{"formula": "TaNbCN", "sg": "P3, trigonal", "xc": "DFT (PBE)", "lattice constant a [Å]": 5.279, "lattice constant c [Å]": 5.925}
{"formula": "PtNiGeSi", "sg": "Pmn21", "xc": "DFT (PBEsol)", "lattice constant a [Å]": 3.494, "lattice constant b [Å]": 5.515, "lattice constant c [Å]": 5.849, "density [g/cm³]": 10.45, "mean distance to the nearest neighbour [Å]": 2.399, "shortest distance between two atoms [Å]": 2.370}
{"formula": "LaFe4P12", "sg": "Im-3, cubic", "case": "Al atom occupying a Fe lattice site (Al_Fe), 12.5% Al doping", "xc": "DFT (PBE)", "lattice constant a [Å]": 7.885, "mean distance from the doped site to its 6 nearest neighbours [Å]": 2.457, "change in volume per atom [%]": 2.406}
{"formula": "ordered Si1.5Ge0.5C", "sg": "P2_1, monoclinic", "case": "P atom occupying a C lattice site (P_C) (site 1 of 2), site fraction 1/8", "xc": "DFT (PBE)", "lattice constant a [Å]": 3.367, "lattice constant b [Å]": 5.633, "lattice constant c [Å]": 9.101, "mean distance from the doped site to its 4 nearest neighbours [Å]": 2.243, "change in volume per atom [%]": 5.686}